Computed values

1. ZrIn$_{2}$Ga (I4/mmm), P = 0.5 GPa: PET-MAD-S 1.6 (machine-learned potential) cell volume per atom 20 Å³/atom
2. ordered Y$_{2}$NBr$_{1.5}$Cl$_{1.5}$ (Cm): DFT-PBEsol longitudinal sound speed in the polycrystalline material 3.107 km s⁻¹, shear sound speed (polycrystalline) 1.868 km s⁻¹, θ$_{D}$ from elastic constants 212.6 K